* Ag3PO4 in P-43n, cubic, neutral vacancy on the silver sublattice, μ_Ag at the Ag-rich limit: r²SCAN E_f (unrelaxed) 0.90 eV
* cubic GaAs, defect pair of substitutional magnesium on the gallium site and substitutional tellurium on the arsenic site: HSE pairing energy for EF at the VBM (> 0 is attractive) 0.46 eV, pairing energy for EF at midgap (> 0 is attractive) 0.46 eV, pairing energy for EF at the CBM (> 0 is attractive) 0.46 eV, pairing energy for neutral defects (> 0 is attractive) 1.81 eV